DFT results

crystal	space group	system	functional	remark	result
Ti4AuN3	P6_3/mmc, #194	B atom occupying a N lattice site (BN) (site 2 of 2), dopant: B, 5.56%	HSE12s	-	D(E) averaged from about 0.4 eV below to about 0.4 eV above EF 0.314 states/eV per atom
La2PdAu3Ge4	P4mm, #99	-	DFT-PBEsol	-	D(E) averaged from about 0.4 eV below to about 0.4 eV above EF 0.386 states/eV per atom
beta1-Cu3Al	Fm-3m	Ag substituting for Cu (next to 8 Cu), 1 in 24	DFT-PBEsol	-	D(E) averaged from about 0.4 eV below to about 0.4 eV above EF 0.274 states/eV per atom
YGa5Al	P4/mmm	neutral Ga interstitial, 28-atom cell	MS-PBEl	-	D(E) averaged from about 0.4 eV below to about 0.4 eV above EF 0.381 states/eV per atom
Zr3Ti3N	P1	-	BEEF-vdW	-	D(E) averaged from about 0.4 eV below to about 0.4 eV above EF 1.130 states/eV per atom; ΔH_mix relative to Zr6N (P-31m) and Ti6N (P-31m) 40.58 meV/atom
HfZr3Sn2N2	P3m1, #156	-	DFT-PBEsol	doubtful	D(E) averaged from about 0.4 eV below to about 0.4 eV above EF 0.471 states/eV per atom
WMo3Cu2Al10	Cmmm, #65	neutral Al-on-Mo antisite defect (AlMo) (next to 12 Al), periodic cell with 32 atoms	DFT-r2SCAN	-	D(E) averaged from about 0.4 eV below to about 0.4 eV above EF 0.252 states/eV per atom
ZnC	P6_3/mmc, #194	Ni atom occupying a Zn lattice site (NiZn), dopant: Ni, 6.25%	DFT-HSE06	-	D(E) averaged from about 0.4 eV below to about 0.4 eV above EF 0.140 states/eV per atom
HfV3O8	Cm, #8	neutral vanadium vacancy (Vac_V) (site 2 of 3), periodic cell with 36 atoms	DFT-r2SCAN	-	D(E) averaged from about 0.4 eV below to about 0.4 eV above EF 0.082 states/eV per atom; spin polarisation in the vicinity of the Fermi level 75.40 %; total spin moment per cell 4 Bohr magnetons; max. atomic spin moment ms 0.853 Bohr magnetons
CrGa4	R-3m	Co substituting for Cr, 1 in 5	DFT-r2SCAN	-	D(E) averaged from about 0.4 eV below to about 0.4 eV above EF 0.279 states/eV per atom
YMo2Si2C	P4/mmm	neutral Y interstitial, 48-atom cell	DFT-PBEsol	-	D(E) averaged from about 0.4 eV below to about 0.4 eV above EF 0.537 states/eV per atom
TiWPt2Al4	Pmm2, #25	-	DFT-r2SCAN	-	D(E) averaged from about 0.4 eV below to about 0.4 eV above EF 0.494 states/eV per atom
Rh6PtGa	C2/m, #12	neutral Pt vacancy (VPt), periodic cell with 32 atoms	vdW-DF2	-	D(E) averaged from about 0.4 eV below to about 0.4 eV above EF 1.198 states/eV per atom
Y3ZnAl2	P-3m1, #164	-	LDA (VWN)	-	D(E) averaged from about 0.4 eV below to about 0.4 eV above EF 0.586 states/eV per atom
Hf4Bi7Sb	I-42m, #121	-	DFT-PBEsol	doubtful	D(E) averaged from about 0.4 eV below to about 0.4 eV above EF 0.365 states/eV per atom
Rh4CuZnGa2	P4/mmm, #123	Pt atom occupying a Cu lattice site (PtCu), 1 out of 4	OFR2	-	D(E) averaged from about 0.4 eV below to about 0.4 eV above EF 0.623 states/eV per atom